Formula  Symmetry  Method  Net magnetic moment [μB/atom]
ZnFeRhO₄  Imma  HSE06  0.0